Simulation summary

* amorphous In-Ga-Zn-O (In:Ga:Zn = 5:1:3), Zn atom (bonded to 4 O; 3.63 Å from the defect) at an O vacancy holding one H (charge +1; as H on metal; the missing O was bonded to 2 In, 1 Ga and 1 Zn; nearest metals Ga at 2.0 Å, In at 2.3 Å, In at 2.5 Å, Zn at 2.5 Å and In at 3.4 Å): HSE06 on r2SCAN geometries (remark: such values missed their lab check; a learned potential made the glass) ⁶⁷Zn NMR quadrupolar coupling parameter C_Q 27.9 MHz